First-principles data

| crystal | symmetry | theory | mean atomic volume [Å³/atom] |
|---|---|---|---|
| PdCoGeSi | Pmn21 | PBE | 14.1 |
| Cu3AuCl4 | I4/mmm | PBE | 18.7 |
| Co2Ni | I4/mcm | PBEsol | 11.1 |
| InGa2SbAs2 | P3m1 | PBEsol | 26.5 |